Calculated properties

When decomposition of surface-bound SiH3OC(CH3)(CHC(CH3)(O)) to adsorbed acetylacetonate and adsorbed SiH3 on molybdenum (110) (acac: acetylacetonate) is calculated with harmonic transition-state theory on RPBE//rev-vdW-DF2 (remark: a lower, chelated state may have been missed; it probably has a faster way to split), the log10 of the forward rate constant in s⁻¹ (200 °C) is 9.9, the log10 of the forward rate constant in s⁻¹ (300 °C) is 10.4 and the log10 of the forward rate constant in s⁻¹ (400 °C) is 10.8.

When the elementary step SiBrCl* + * → SiCl* + Br* on C54-TiSi2(111) with Si termination is calculated with harmonic transition-state theory on RPBE//rev-vdW-DF2 (remark: the saddle has no imaginary mode on a rigid slab; the saddle is mainly another motion than the bond's breaking), the log10 of the forward rate constant in s⁻¹ (200 °C) is 6.1, the log10 of the forward rate constant in s⁻¹ (300 °C) is 7.3, the log10 of the forward rate constant in s⁻¹ (400 °C) is 8.1 and the log10 of the backward rate constant in s⁻¹ (300 °C, per site at unit coverages) is 8.1.

When CHC* dissociation into CH* and C* on the Al-terminated Al3Ti(110) surface is calculated with harmonic transition-state theory on optB88-vdW//rev-vdW-DF2 (remark: the same calculation in rev-vdW-DF2 missed its lab check on barriers; the saddle has no imaginary mode on a rigid slab), the log10 of the forward rate constant in s⁻¹ (200 °C) is 4.9, the log10 of the forward rate constant in s⁻¹ (300 °C) is 6.3, the log10 of the forward rate constant in s⁻¹ (400 °C) is 7.3 and the log10 of the backward rate constant in s⁻¹ (300 °C, per site at unit coverages) is 9.0.

We ran harmonic transition-state theory on r2SCAN+rVV10//rev-vdW-DF2 on the reaction Ru(tmm)(CO)3* + O* → Ru(tmm)(CO)2* + CO2* on Ru(0001) precovered with 5.0 O per nm² (1.59 nm² cell, tmm: trimethylenemethane) (remark: the same calculation in rev-vdW-DF2 missed its lab check on clean surfaces' barriers; may be too fast, as any rise to the separated fragments isn't counted) and found that its log10 of the forward rate constant in s⁻¹ (200 °C, per site at unit coverages) is -3.5, its log10 of the forward rate constant in s⁻¹ (300 °C, per site at unit coverages) is -0.7 and its log10 of the forward rate constant in s⁻¹ (400 °C, per site at unit coverages) is 1.3.

When c-[C(CH3)(O)CHCHCHCH]* → CH3C(O)CHCHCHCH* on Ir(211) is calculated with harmonic transition-state theory on optB88-vdW//rev-vdW-DF2 (remark: the same calculation in rev-vdW-DF2 missed its lab check on barriers), the log10 of the forward rate constant in s⁻¹ (200 °C) is 2.7, the log10 of the forward rate constant in s⁻¹ (300 °C) is 4.5, the log10 of the forward rate constant in s⁻¹ (400 °C) is 5.9 and the log10 of the backward rate constant in s⁻¹ (300 °C) is 2.7.

We ran harmonic transition-state theory on optB88-vdW//rev-vdW-DF2 on the dissociation of adsorbed CHNH into adsorbed HCN and H on the Co/Si-terminated CoSi2(110) surface (remark: the same calculation in rev-vdW-DF2 missed its lab check on barriers) and found that its log10 of the forward rate constant in s⁻¹ (200 °C) is 0.7, its log10 of the forward rate constant in s⁻¹ (300 °C) is 2.9, its log10 of the forward rate constant in s⁻¹ (400 °C) is 4.5 and its log10 of the backward rate constant in s⁻¹ (300 °C, per site at unit coverages) is 7.7.

When the reaction Al(EtCp)Cl* → AlCl* + (EtCp)* on Al-terminated RuAl(100) is calculated with harmonic transition-state theory on rev-vdW-DF2 (remark: this method missed its lab check on barriers; no saddle, and the path may rise further), the log10 of the forward rate constant in s⁻¹ (200 °C) is 9.9, the log10 of the forward rate constant in s⁻¹ (300 °C) is 10.3, the log10 of the forward rate constant in s⁻¹ (400 °C) is 10.6 and the log10 of the backward rate constant in s⁻¹ (300 °C, per site at unit coverages) is 10.4.

We ran harmonic transition-state theory on rev-vdW-DF2 on the elementary step Al(N(CH3)2)(Cp)* → Al(N(CH3)2)* + (Cp)* on the mixed Al/Co termination of CoAl(110) (remark: this method missed its lab check on barriers) and found that its log10 of the forward rate constant in s⁻¹ (200 °C) is 9.2, its log10 of the forward rate constant in s⁻¹ (300 °C) is 10.0, its log10 of the forward rate constant in s⁻¹ (400 °C) is 10.6 and its log10 of the backward rate constant in s⁻¹ (300 °C, per site at unit coverages) is 9.9.